Computed values

* baddeleyite-type HfO₂, substitutional technetium impurity at the hafnium site, overall spin moment 0 μB when the defect charge is +3, 1 μB when it is +2: r²SCAN ΔQ (+3/+2) 1.88 amu^½ Å, peak atomic displacement for the +3/+2 charge-state pair 0.12 angstrom
* beta-Si3N4 (P63/m), interstitial H next to interstitial O, net spin 1 μB at charge 0 and 0 μB at charge -1, in a metastable form at charge -1: HSE (remark: one charge is never the lowest (negative U)) ΔQ (0/-1) 2.37 amu^½ Å, peak atomic displacement for the 0/-1 charge-state pair 0.31 angstrom
* diamond cubic Si, complex formed by substitutional gold and hydrogen in an interstitial position, overall spin moment 1 μB when the defect charge is -1, 0 μB when it is -2: DD-r²SCAN ΔQ (-1/-2) 2.27 amu^½ Å, peak atomic displacement for the -1/-2 charge-state pair 0.33 angstrom